With DD-r²SCAN + one-dimensional multiphonon theory with HSE06 coupling, we obtain for an Al atom occupying a Sc lattice site (Al_Sc) in bixbyite Sc2O3 (Sc site type: 6 × O at mean 2.12 Å, spin polarization 1 μB at q = +1 and 0 μB at q = 0, metastable minimum used for q = +1) (remark: from an extrapolated curve; near or past the s-wave limit, so it only shows fast capture; such values missed their lab check badly, and real capture can be far faster) a direct multiphonon-emission cross section for valence-band hole capture at 300 K, q = 0 of 1.8e-14 cm².
Calculations on an O atom (bonded to 1 Ga and 3 Zn; 3.00 Å from the defect) at an O vacancy holding one H (charge -1; as H on metal; the missing O was bonded to 2 Ga and 1 Zn; nearest metals Zn at 1.7 Å, Ga at 1.7 Å, Ga at 2.1 Å, Zn at 3.4 Å and Ga at 3.5 Å) in non-crystalline Ga-Zn oxide of metal composition Ga:Zn = 1:1 with r2SCAN (remark: not checked against measurements; a learned potential made the glass; metals trap two of the electrons; without the cell's charged background, about 0.2 eV higher per unit of positive charge; with the core hole its sign may differ) yield an initial-state chemical shift of the O 1s binding energy from its mean in the defect-free film of 0.15 eV and an initial-state chemical shift of the O 1s XPS binding energy from the same atom's defect-free value of -0.19 eV.
Calculations on a Cr atom occupying a Ti lattice site (Cr_Ti) in rutile TiO2 (net charge +2 e) with r2SCAN yield an average net Bader charge of 2 titanium atoms at a distance of 3.5 Å from the defect centre of 2.33 e, a q_Bader(O) for one atom 3.6 Å from the defect center of -1.16 e, an average net Bader charge of 2 titanium atoms at a distance of 3.6 Å from the defect centre of 2.32 e and a q_Bader(O) for one atom 4.7 Å from the defect center of -1.14 e.
With HSE06 ΔSCF on r²SCAN geometries, we obtain for a Pb atom occupying a Mg lattice site (Pb_Mg) in rock salt MgO (charge 0, atom: Pb with 6 O at 2.33 to 2.34 Å, part of the defect) (remark: such values missed their lab check, which had only other elements; the frozen core may make Pb's shifts too large) a Pb 4f XPS chemical shift vs. Pb on the Mg site (q = +2) of -2.63 eV.
With HSE06, we obtain for a vacancy–C defect pair (V_B–C_B) in c-BN (charge -1, spin 1/2, about Cs symmetry, nucleus: B with 4 N at 1.48 to 1.60 Å, 3.05 Å from the atom with the most spin, mean of 2 alike) (remark: in a test radical the isotropic part was over 25% off the all-electron value) a smallest-magnitude ¹¹B A-tensor principal component of -1.82 MHz, a principal ¹¹B hyperfine coupling constant with the second-largest absolute value of -3.50 MHz, a boron-11 HFC principal value (largest in magnitude) of -4.12 MHz and a core contribution to A_iso(¹¹B) of 0.32 MHz.
With r²SCAN + T-matrix and Boltzmann transport, we obtain for Zn on In's site in bixbyite In2O3 [Ia-3] (C2-symmetric In site, neutral, 1 unpaired electron, 1e20 defects/cm³) (remark: this method missed its lab check; leaves out scattering by the defect's spin or reorientation; the change in the bonds probably reaches beyond the atoms calculated; sensitive to a small gap between the defect's levels) a mean phonon-defect scattering rate τ⁻¹ at 0.5 THz from the mass perturbation V_M alone of 0.0029 ns⁻¹, a mean phonon-defect scattering rate τ⁻¹ at 1 THz from the mass perturbation V_M alone of 0.044 ns⁻¹, a mean phonon-defect scattering rate τ⁻¹ at 1.5 THz from the mass perturbation V_M alone of 0.22 ns⁻¹, a mean phonon-defect scattering rate τ⁻¹ at 2 THz from the mass perturbation V_M alone of 0.72 ns⁻¹, a mean phonon-defect scattering rate τ⁻¹ at 3 THz from the mass perturbation V_M alone of 4.2 ns⁻¹ and a mean phonon-defect scattering rate τ⁻¹ at 4 THz from the mass perturbation V_M alone of 17 ns⁻¹.
Calculations on gaseous NbPhCl4 (name: tetrachloro(phenyl)niobium) with ωB97X-D3(BJ) yield an E_ZPE of 2.629 eV.
Calculations on gaseous Zn(OH)(hfac) (name: (hexafluoroacetylacetonato)(hydroxo)zinc) with G0W0@ωB97X-D3(BJ)//ωB97X-D3(BJ) (remark: not checked against measurements) yield a BE of occupied level 2 (levels counted from the highest, degeneracies grouped) of 11.1 eV, a BE of occupied level 3 (levels counted from the highest, degeneracies grouped) of 11.4 eV, a BE of occupied level 4 (levels counted from the highest, degeneracies grouped) of 11.8 eV, a BE of occupied level 5 (levels counted from the highest, degeneracies grouped) of 13.1 eV, a BE of occupied level 6 (levels counted from the highest, degeneracies grouped) of 14.6 eV and a BE of occupied level 7 (levels counted from the highest, degeneracies grouped) of 14.9 eV.
Calculations on the aqueous cleavage of the Si-O bond of Si(OH)3-OAl(OH)3⁻ (a cluster model of a silicate of Al) by HF with H3O⁺ (3 additional explicit water molecules, 1 M preassociated etchant, alternative associative pathway, not the lowest path found) with ωB97M-V/C-PCM//B3LYP-D4 (remark: this method missed its lab check; the metal has fewer neighbors than in many solids, so may react far more easily than its film; the metal may hold too few waters; forms with a further bridge, which can be much lower, were left out) yield an overall free-energy barrier ΔG‡ (25 °C, largest climb from the reactants or any earlier minimum) of 59.1 kJ/mol.
Calculations on a freestanding nanowire (growth direction [2-1-10], diameter 0.96 nm) of Pd2Si [P-62m, hexagonal] (33 atoms/cell, cell formula Pd22Si11, 300 K, I ∥ wire axis) with PBEsol on rescaled r²SCAN geometries (remark: not checked against measurements; partly reconstructed from the ideal cut; very sensitive to the Fermi level) yield a Sharvin conductance of 3.36 G₀, a conductance per unit cross-section in the ballistic limit of 0.366 ×10¹⁵ S/m², a specific ballistic conductance (G/A) divided by its bulk value of 1.04 and a CRTA conductivity divided by the bulk value at identical τ of 0.398.
With harmonic transition-state theory on rev-vdW-DF2, we obtain for the reaction Rh(EtCp)(CO)2* → Rh(CO)2* + (EtCp)* on Rh(111) (remark: this method missed its lab check on barriers; a ligand is bound by another atom than usual; it probably has a faster way to split; DFT didn't follow the whole path) a lg(k_rev/s⁻¹) at 300 °C, site-normalised, unit coverages of 4.5.
With harmonic transition-state theory on rev-vdW-DF2, we obtain for the decomposition of adsorbed Al(CH3CH(CH2)CH3)Cl to surface-bound Al(CH3CH(CH2)CH3) and an adsorbed chlorine atom on the Al/Ru-terminated (110) surface of RuAl (remark: this method missed its lab check on barriers) a decadic logarithm of the forward rate coefficient in s⁻¹ at 200 °C of 10.0, a decadic logarithm of the forward rate coefficient in s⁻¹ at 300 °C of 10.5, a decadic logarithm of the forward rate coefficient in s⁻¹ at 400 °C of 10.8 and a lg(k_rev/s⁻¹) at 300 °C, site-normalised, unit coverages of 11.2.
Calculations on a Lu–In defect pair (Lu_Hf–In_Hf) in baddeleyite-type HfO2 (charge -1, spin 1/2, about C1 symmetry, nucleus: O with 2 Hf at 2.01 to 2.03 Å and 1 Lu at 2.25 Å, 2.79 Å from the atom with the most spin) with DD-PBE0 on HSE06 geometries (remark: this charge is never the stable one) yield an isotropic hyperfine parameter a for ¹⁷O of -2.82 MHz, a uniaxial hyperfine constant b of the oxygen-17 nucleus (A∥ = a + 2b) of -4.55 MHz, a ¹⁷O quadrupolar coupling constant C_Q of 1.05 MHz and a spin density integrated over the atom's Voronoi cell of 0.024 electrons.
Calculations on a Ga atom (bonded to 4 O; 3.41 Å from the defect) at an O vacancy with one H 2.4 Å away (charge -1; as H on metal; the missing O was bonded to 3 In and 1 Ga; the metals nearest to the vacant site are Ga at 1.4 Å, In at 1.9 Å, In at 2.1 Å, In at 2.5 Å and Ga at 3.4 Å) in amorphous InGaZnO4 with r2SCAN (remark: such values missed their lab check; a learned potential made the glass; it may ionize in a larger cell; metals trap two of the electrons, and in HSE06 such forms are almost never as stable as charge +1) yield a ⁷¹Ga NMR quadrupolar coupling parameter C_Q of 15.5 MHz and an electric field gradient asymmetry parameter of 0.59.
Calculations on a N–N defect pair (N_O–N_O) in cubic Y2O3 (charge +1, spin 1/2, about C2 symmetry, nucleus: O with 4 Y at 2.24 to 2.33 Å, 2.97 Å from the atom with the most spin, mean of 2 alike) with HSE06 yield an isotropic hyperfine parameter a for ¹⁷O of 0.57 MHz, a uniaxial hyperfine constant b of the oxygen-17 nucleus (A∥ = a + 2b) of -0.12 MHz, a ¹⁷O quadrupolar coupling constant C_Q of -1.11 MHz, an asymmetry parameter η of 0.41, a spin density integrated over the atom's Voronoi cell of -0.001 electrons and a p-projected spin magnetization within the atom's PAW sphere of -0.001 electrons.
Calculations on the reaction Hf(C2H5)2* + F* + Zn(C2H5)2(g) → Hf(C2H5)3* + ZnF(C2H5)(g) at a top Hf atom (originally bonded to 6 F; already out on the surface, 6.3 Å from its lattice site) on F-terminated m-HfO2(-111) (18.3 F nm⁻²) (on a reconstructed surface, cell area 1.31 nm²) with ωB97M-V//r²SCAN+rVV10 (remark: not checked against measurements; the surface has many rebuilt forms, and lower ones may exist; the surface is metastable, as it has a lower form) yield a reaction energy for uptake of the ligand of 1.29 eV.